Simulation summary

| formula | space group | case | theory | result | experiment |
|---|---|---|---|---|---|
| ZnIn2Se4 | I-4 | (100) surface | the study of adsorption in HSE06 (starting from r²SCAN+rVV10's structures) | HSE06 adsorption energy of H 0.34 eV | - |
| ordered Zr<sub>0.75</sub>Ti<sub>0.25</sub>O<sub>2</sub>(100) surface | I-42m | - | r²SCAN | surface energy 1.51 J/m2 | - |
| zircon-type YAsO<sub>4</sub>(100) surface | I4<sub>1</sub>/amd | - | r²SCAN | VBM depth below vacuum 7.78 eV | - |
| Ni9GaB8 | Cmcm | (201) surface, no spin | r²SCAN | surface energy 2.15 J/m2 | - |
| SrGe2 | P-3m1 | (11-22) surface | r²SCAN | surface energy 0.62 J/m2 | - |
| Ga<sub>4</sub>SiS<sub>4</sub> | Pa-3 | - | r²SCAN | E<sub>form</sub> -0.66 eV atom⁻¹ | - |
| magnesium hafnium oxide (MgHfO<sub>3</sub>) | R-3 | - | r²SCAN | density ρ 7.27 g/cc; ΔE vs. competing phases 56 meV/atom; cohesive energy (E<sub>coh</sub>) 6.73 eV atom⁻¹ | - |
| Ti3Cu4Al2 | Cmcm | (201) surface | r²SCAN | surface energy 2.07 J/m2 | - |
| holmium osmium germanide (Ho<sub>4</sub>OsGe) | Pnma | - | r²SCAN+rVV10 | compression modulus 81 GPa | - |
| CeCuAgIn intermetallic | F-43m | - | r²SCAN | volume 21.1 Å³ per atom | - |
| Ca6N2Te3 | R-3c | - | HSE | theoretical E<sub>g</sub> (direct) 2.85 eV | - |
| Hg2Sn3Se8 | C2/m | - | r²SCAN+rVV10 | volume 26.4 Å³ per atom | - |
| Nb<sub>13</sub>W<sub>3</sub> intermetallic | Amm2 | - | r²SCAN | net spin moment 0.00 μ_B/atom | - |
| PtCu<sub>3</sub> intermetallic | Pm-3m | (111) surface | r²SCAN | C adsorption energy (r2SCAN) 3.245 eV; CH<sub>3</sub> adsorption energy (r2SCAN) 0.52 eV; difference in adsorption energy (C minus CH<sub>3</sub>) at the r2SCAN level 2.73 eV | - |
| calcium zinc fluoride (CaZn<sub>2</sub>F<sub>6</sub>) | Pbcn | (110) surface | r²SCAN | surface energy 0.71 J/m2 | - |
| beta-Mg3As2 | P-3m1 | - | HSE | theoretical bandgap energy 1.53 eV | Mg3As2 (cubic, Ia-3): band gap = 2.6 eV |